DFT results

Q: What does LDA give for orthorhombic Y₂Zn₃Ge in No. 69?
A: The DOS within ~0.4 eV of E_F is 0.536 states/eV per atom.

Task: estimate the rev-vdW-DF2 result for rhombohedral Ti₃S₂SeTe₃ in No. 146.
Answer: DOS within ~0.4 eV of E_F 0.538 states/eV per atom

Q: What does PBEsol give for Cd_{Ir} in cubic NbIr₃ in No. 221 (1 in 24)?
A: The DOS within ~0.4 eV of E_F is 0.453 states/eV per atom.

Q: What does PBEsol give for orthorhombic Sr₂Au₃Ga in No. 25?
A: The DOS within ~0.4 eV of E_F is 0.514 states/eV per atom.

Task: estimate the vdW-DF2 result for orthorhombic CaCuIn₂ in No. 63.
Answer: DOS within ~0.4 eV of E_F 0.369 states/eV per atom

Task: estimate the vdW-DF2 result for Mg_{Rh} (12-fold site) in hexagonal Rh₂Al₅ in No. 194 (1 in 8).
Answer: DOS within ~0.4 eV of E_F 0.261 states/eV per atom

Q: What does HSE06 give for neutral V_{Ni} (6-fold site) in hexagonal CeNi₄B in No. 191 (36-atom cell)?
A: The DOS within ~0.4 eV of E_F is 0.563 states/eV per atom.

Task: estimate the PBEsol result for neutral Bi_{Pd} (11-fold site) in tetragonal Pd₅BiAs in No. 123 (28-atom cell).
Answer: DOS within ~0.4 eV of E_F 0.534 states/eV per atom

Q: What does r2SCAN give for orthorhombic CuAg₃O₄ in No. 69?
A: The DOS within ~0.4 eV of E_F is 0.477 states/eV per atom, the Hill-averaged shear modulus G_H is 8.95 GPa, the E_VRH is 26.21 GPa, the mixing energy relative to AgO and CuO in the P42/mmc structure is -13.25 meV per atom, the polycrystalline Poisson's ratio ν (Hill average) is 0.464 and the aggregate compressional wave velocity V_P is 4.414 km s⁻¹.

Task: estimate the PBEsol result for neutral C_{N} in rhombohedral Nb₆C₃N in No. 146 (40-atom cell).
Answer: DOS within ~0.4 eV of E_F 0.442 states/eV per atom

Task: estimate the LAK result for tetragonal Sc₄Pd₄SnPb in No. 83.
Answer: DOS within ~0.4 eV of E_F 0.462 states/eV per atom

Task: estimate the PBEsol result for cubic HfZr₃Ru₄Co₁₆ in No. 215.
Answer: DOS within ~0.4 eV of E_F 1.296 states/eV per atom, spin polarisation near the Fermi level -46.08 %, maximum local spin moment 1.443 Bohr magnetons and mixing energy relative to ZrRuCo₄ and HfRuCo₄ in the F4̄3m structure -0.055 meV per atom

Q: What does HSE06 give for trigonal Pt₂Al₃ in No. 164?
A: The DOS within ~0.4 eV of E_F is 0.154 states/eV per atom.

Task: estimate the LAK result for Na substituting for Ca in Sr2CaAu in Cmcm (1 in 6).
Answer: DOS within ~0.4 eV of E_F 0.840 states/eV per atom

Task: estimate the r2SCAN result for orthorhombic RhCoNi₄Al₆ in No. 25.
Answer: DOS within ~0.4 eV of E_F 0.403 states/eV per atom, spin polarisation near the Fermi level -7.76 % and maximum local spin moment 1.090 Bohr magnetons

Q: What does r2SCAN give for Ni_{Nb} in 2H-NbS₂ (1 in 8) (remark: doubtful: the cells may differ in a second way, such as a distortion that only some of them made, so their differences needn't come from the stated change)?
A: The DOS within ~0.4 eV of E_F is 0.510 states/eV per atom.

Task: estimate the HSE12 result for Pd_{Ni} in cubic MgIrNiGa in No. 216 (1 in 8).
Answer: DOS within ~0.4 eV of E_F 0.292 states/eV per atom

Task: estimate the LDA result for Ga_{Ge} in L12 Ni₃Ge (1 in 8).
Answer: DOS within ~0.4 eV of E_F 0.774 states/eV per atom

Q: What does r2SCAN+D3(BJ) give for monoclinic NbW₄S₅Se₅ in No. 8?
A: The DOS within ~0.4 eV of E_F is 0.237 states/eV per atom.

Task: estimate the rVV10 result for Se_{S} in hexagonal Y₂TeS in No. 194 (1 in 8).
Answer: DOS within ~0.4 eV of E_F 0.349 states/eV per atom

Q: What does r2SCAN give for Cd_{Pb} in orthorhombic PbO₂ in No. 62 (12.5% Cd)?
A: The DOS within ~0.4 eV of E_F is 0.795 states/eV per atom.

Task: estimate the rVV10 result for Pt_{Ta} in 2H-TaSe₂ in No. 194 (1 in 8) (remark: doubtful: the cell may not be fully relaxed).
Answer: DOS within ~0.4 eV of E_F 0.485 states/eV per atom

Q: What does r2SCAN give for Li_{Ni} (site 3 of 5) in rhombohedral CoPd₂Ni₅ in No. 160 (20% Li)?
A: The DOS within ~0.4 eV of E_F is 0.801 states/eV per atom, the spin polarisation near the Fermi level is -61.00 %, the cell spin magnetic moment is 5.349 Bohr magnetons and the maximum local spin moment is 2.031 Bohr magnetons.

Q: What does r2SCAN give for Zr substituting for Nb in NbIr2Rh in P4/mmm (1 in 8)?
A: The DOS within ~0.4 eV of E_F is 0.444 states/eV per atom.